{"formula": "rhombohedral ordered LiTa₀.₁₂₅Nb₀.₈₇₅O₃", "sg": "R3, #146", "case": "Mg dopant on a Li site, 9b (0.17, 0.83, 0.33)", "xc": "r²SCAN with HSE06 band edges", "remark": "further charges may be stable", "unpaired electrons (charge +1)": 0.00, "unpaired electrons (charge 0)": 1}
{"formula": "cubic H6 Na1 Ru1 Y1", "sg": "F4̄3m, #216", "case": "Y antisite on the Na site", "xc": "r²SCAN with HSE06 band edges", "remark": "further charges may be stable", "unpaired electrons (charge +2)": 0.00, "unpaired electrons (charge 0)": 2}